Simulation summary

| compound | space group | case | theory | remark | result |
|---|---|---|---|---|---|
| ZnO (zinc(II) oxide) | I4cm | biaxially strained by -3% in the (110) plane | Tersoff (force field) | doubtful: it relaxed to a cell whose proportions differ from the given one's by over 8% | E(ε) − E(0) 491.4 meV atom⁻¹; direction-averaged in-plane stress σip (positive for tension) -161.8 GPa |
| coesite (SiO2) | C2/c | +1% biaxial strain in the (010) plane, other dimensions held | non-SCC DFTB (tight binding) | - | E(ε) − E(0) 2.072 meV atom⁻¹; direction-averaged in-plane stress σip (positive for tension) 3.046 GPa |
| Pb₃Sn₃S₂Se₄ | C2 | biaxially strained by +1% in the (010) plane | N12 | - | E(ε) − E(0) 1.231 meV atom⁻¹; direction-averaged in-plane stress σip (positive for tension) 0.821 GPa |
| InP (indium(III) phosphide) | - | biaxially strained by +1% in the (110) plane | GFN1-xTB (tight binding) | - | E(ε) − E(0) 1.833 meV atom⁻¹; direction-averaged in-plane stress σip (positive for tension) 1.110 GPa |
| ordered AlSb₀.₅As₀.₅ | P4/mmm | +2.4% axial strain in the [110] direction | DFT-PBEsol | doubtful | E(ε) − E(0) 4.571 meV atom⁻¹ |
| LiLuNiSn | F-43m | +2% biaxial strain in the (001) plane, other dimensions held | DFT-PBEsol | - | E(ε) − E(0) 8.102 meV atom⁻¹; direction-averaged in-plane stress σip (positive for tension) 4.046 GPa |
| orthorhombic cesium lead tribromide | - | -0.8% axial strain in the [001] direction | DFT-PBEsol | - | E(ε) − E(0) 0.130 meV atom⁻¹; uniaxial stress (tension positive) -0.144 GPa |
| Hg₂LiBSe₄ | I4̄ | biaxially strained by -3% in the (001) plane | DFT-PBEsol | - | E(ε) − E(0) 9.137 meV atom⁻¹; direction-averaged in-plane stress σip (positive for tension) -2.261 GPa |
| Sn2Ge2SSe3 | R3m | -0.75% uniaxial strain along [11-20] | DFT-PBEsol | doubtful: it relaxed to a cell whose proportions differ from the given one's by over 8% | E(ε) − E(0) 0.256 meV atom⁻¹; uniaxial stress (tension positive) -0.472 GPa |
| Cu₂SnS₃ (dicopper tin trisulfide) | Imm2 | biaxially strained by +1% in the (001) plane | HISS | - | E(ε) − E(0) 1.053 meV atom⁻¹; direction-averaged in-plane stress σip (positive for tension) 0.843 GPa |
| rhombohedral barium bismuthate | - | sheared by +2.25% between the [11̄00] and [0001] axes | DFT (r2SCAN) | doubtful: the cells may differ in a second way, such as a distortion that only some of them made, so their differences needn't come from the stated change | E(ε) − E(0) 0.302 meV atom⁻¹; shear stress τ 0.799 GPa |
| Cu₃AsS₄ | P4̄3m | biaxially strained by +2% in the (111) plane | hybrid DFT (HSE06) | - | E(ε) − E(0) 6.575 meV atom⁻¹; direction-averaged in-plane stress σip (positive for tension) 2.770 GPa |
| SnTaBa₂O₆ | P4/mmm | under uniaxial strain of +1.5% in the [110] direction, other dimensions fixed | MACE-MPA-0 (machine-learned potential) | - | E(ε) − E(0) 2.200 meV atom⁻¹; uniaxial stress (tension positive) 3.084 GPa |
| Bi₃SbS₄Br₄ | P1 | +2.4% biaxial strain in (100), no Poisson relaxation | DFT (LDA) | - | E(ε) − E(0) 7.448 meV atom⁻¹; direction-averaged in-plane stress σip (positive for tension) 1.767 GPa |
| ordered Sn₀.₁₂₅Si₀.₈₇₅ | P4̄m2 | biaxially strained by +1% in the (001) plane | DFT (r2SCAN) | - | E(ε) − E(0) 2.171 meV atom⁻¹; direction-averaged in-plane stress σip (positive for tension) 1.584 GPa |
| MgO (magnesia) | - | +2% axial strain in the [001] direction | PET-OMAD-S (machine-learned potential) | - | E(ε) − E(0) 2.670 meV atom⁻¹; uniaxial stress (tension positive) 4.406 GPa |
| monoclinic wolframite scandium niobate | - | +3% biaxial strain in (001), no Poisson relaxation | CHGNet 0.3.0 (machine-learned potential) | - | E(ε) − E(0) 20.39 meV atom⁻¹; direction-averaged in-plane stress σip (positive for tension) 8.472 GPa |
| two-layer pseudowollastonite (CaSiO3) | C2/c | -1% biaxial strain in the (001) plane | rigid-ion Morse (force field) | - | E(ε) − E(0) 0.566 meV atom⁻¹; direction-averaged in-plane stress σip (positive for tension) -0.714 GPa |
| LaLuV2O8 | I-4m2 | +0.5% biaxial strain in the (001) plane | PET-MAD-S 1.6 (machine-learned potential) | - | E(ε) − E(0) 0.456 meV atom⁻¹; direction-averaged in-plane stress σip (positive for tension) 1.038 GPa |
| Au₄Ti | I4/m | biaxially strained by +2.4% in the (110) plane | PET-OMAD-S (machine-learned potential) | - | E(ε) − E(0) 10.56 meV atom⁻¹; direction-averaged in-plane stress σip (positive for tension) 4.266 GPa |
| ordered CdS₀.₂₅Se₀.₇₅ | Pm | biaxially strained by +0.8% in the (001) plane | DFT (LDA) | - | E(ε) − E(0) 0.697 meV atom⁻¹; direction-averaged in-plane stress σip (positive for tension) 0.624 GPa |
| Cd5S3Te2 | I-4m2 | -0.75% uniaxial strain along [001] | Stillinger-Weber (force field) | - | E(ε) − E(0) 0.299 meV atom⁻¹; uniaxial stress (tension positive) -0.451 GPa |
| rhombohedral potassium niobium oxide | R3m | -1.5% axial strain in the [11̄00] direction | PET-OMat-S (machine-learned potential) | - | E(ε) − E(0) 0.526 meV atom⁻¹; uniaxial stress (tension positive) -1.826 GPa |
| hexagonal gallium(III) phosphide | - | biaxially strained by +0.5% in the (112̄0) plane | DFT-PBEsol | - | E(ε) − E(0) 0.473 meV atom⁻¹; direction-averaged in-plane stress σip (positive for tension) 0.926 GPa |